We ran r2SCAN+rVV10 on W(CO)6 on hydroxylated monoclinic ZrO2(-111) with 4.5 bridging OH per nm² (0.75 intact molecules per nm²) and found that its shortest bond from adsorbate O to surface Zr is 2.61 Å and its largest change in W-C bond length on adsorption is -0.025 Å.